{"compound": "orthorhombic AgAsF4", "space_group": "Pmn21, no. 31", "method": "GGA-PBEsol", "conduction-band effective mass [mₑ]": 0.78}
{"compound": "tetragonal LaCuOTe", "space_group": "P4/nmm, no. 129", "method": "SCAN+rVV10", "conduction-band effective mass [mₑ]": 0.41}
{"compound": "C6H3I3", "space_group": "P212121", "system": "at 6 GPa", "method": "rev-vdW-DF2", "conduction-band effective mass [mₑ]": 1.04}
{"compound": "rhombohedral Ge2AlTaO6", "space_group": "R-3, no. 148", "system": "ordered R-3 structure with 100% unlike-atom pairs", "method": "GAM", "conduction-band effective mass [mₑ]": 1.62}
{"compound": "orthorhombic SnO", "space_group": "Pmn21, no. 31", "system": "+6.75% [100]/[001] shear strain", "method": "r2SCAN+D3(BJ)", "conduction-band effective mass [mₑ]": 0.36}
{"compound": "rhombohedral In3GaSe3S", "space_group": "R3m, no. 160", "system": "+1.2% [11-20]/[0001] shear strain", "method": "r2SCAN+D3(BJ)", "conduction-band effective mass [mₑ]": 0.13}
{"compound": "orthorhombic SrZrO3", "space_group": "Cmcm, no. 63", "system": "under 7.5 GPa", "method": "GGA-PBEsol", "conduction-band effective mass [mₑ]": 0.60}
{"compound": "orthorhombic SO2Cl2", "space_group": "Fdd2, no. 43", "system": "under 1 GPa", "method": "HSE06+D3", "conduction-band effective mass [mₑ]": 1.59}
{"compound": "orthorhombic inverse perovskite Sr3SiO", "method": "GGA-PBEsol", "remark": "doubtful: the gap is so narrow that the bands may be inverted", "conduction-band effective mass [mₑ]": 0.11}
{"compound": "monoclinic ZrO2", "space_group": "P21/c", "method": "LDA", "remark": "doubtful", "conduction-band effective mass [mₑ]": 1.58}
{"compound": "rhombohedral Lu6MoO12", "method": "GGA-PBEsol", "remark": "doubtful", "conduction-band effective mass [mₑ]": 2.46}
{"compound": "C8H10ClNO", "space_group": "P-1", "method": "r2SCAN+D3(BJ)", "conduction-band effective mass [mₑ]": 2.76}
{"compound": "triclinic Pb4H6Cl10Si4", "space_group": "P-1, no. 2", "method": "r2SCAN+D3(BJ)", "conduction-band effective mass [mₑ]": 1.02}
{"compound": "monoclinic Pb3Zn3SeTe5", "space_group": "Cm, no. 8", "method": "GGA-PBEsol", "remark": "doubtful: the gap is so narrow that the bands may be inverted", "conduction-band effective mass [mₑ]": 0.25}
{"compound": "orthorhombic Cu2ZnSiS2Se2", "space_group": "Fmm2, no. 42", "system": "under 12 GPa", "method": "LDA", "conduction-band effective mass [mₑ]": 0.19}
{"compound": "fergusonite YNbO4", "space_group": "C2/c", "method": "GGA-PBEsol", "remark": "doubtful", "conduction-band effective mass [mₑ]": 1.33}
{"compound": "monoclinic Ag4Hf2Se5S", "space_group": "Pm, no. 6", "method": "r²SCAN", "conduction-band effective mass [mₑ]": 0.55}
{"compound": "tetragonal PbZn4Se2Te3", "space_group": "I-4m2, no. 119", "method": "r²SCAN", "conduction-band effective mass [mₑ]": 0.38}
{"compound": "cubic NaBaTiBiO6", "space_group": "F-43m, no. 216", "system": "ε_biax = -1% in the (001) plane", "method": "GGA-PBEsol", "remark": "doubtful", "conduction-band effective mass [mₑ]": 0.36}
{"compound": "tetragonal LaVO4", "system": "+2% uniaxial deformation along [100]", "method": "r²SCAN", "conduction-band effective mass [mₑ]": 1.25}
{"compound": "SrTa2O6", "space_group": "C2/m", "system": "+1% biaxial strain in the (100) plane", "method": "BEEF-vdW", "conduction-band effective mass [mₑ]": 1.22}
{"compound": "monoclinic Sr2Ca2Mg2P2BiSb", "space_group": "Cm, no. 8", "method": "BLYP", "conduction-band effective mass [mₑ]": 0.30}
{"compound": "monoclinic C8H8I4", "space_group": "P21/c, no. 14", "system": "using the C8H8Br4 cell parameters", "method": "HSE06+D3", "conduction-band effective mass [mₑ]": 1.41}
{"compound": "cubic IrSbTe", "space_group": "P213, no. 198", "system": "ε_biax = +1% in the (111) plane", "method": "GGA-PBEsol", "conduction-band effective mass [mₑ]": 0.69}
{"compound": "Bi2GeO5", "space_group": "Cmc21", "system": "-1% biaxial strain in the (100) plane", "method": "GGA-PBEsol", "conduction-band effective mass [mₑ]": 0.47}
{"compound": "monoclinic ScYSe3", "space_group": "P21/m, no. 11", "method": "r²SCAN", "remark": "doubtful", "conduction-band effective mass [mₑ]": 0.88}
{"compound": "tetragonal Ba4CdO5", "space_group": "I4/m, no. 87", "method": "r²SCAN", "conduction-band effective mass [mₑ]": 0.42}
{"compound": "monoclinic C12H32N2Se9", "space_group": "C2, no. 5", "method": "HSE06+D3(BJ)", "conduction-band effective mass [mₑ]": 3.84}
{"compound": "tetragonal Al2SSe2", "space_group": "I41md, no. 109", "system": "under 4 GPa", "method": "GGA-PBEsol", "conduction-band effective mass [mₑ]": 0.34}
{"compound": "C7H6Bi2", "space_group": "P21", "method": "LDA", "remark": "doubtful", "conduction-band effective mass [mₑ]": 2.26}
{"compound": "hexagonal ZrS2", "space_group": "P63mc, no. 186", "method": "MVS", "conduction-band effective mass [mₑ]": 0.80}
{"compound": "monoclinic Sn2SSeTe2", "space_group": "C2, no. 5", "system": "ordered C2 structure with 50% unlike-atom pairs", "method": "GGA-PBEsol", "conduction-band effective mass [mₑ]": 0.10}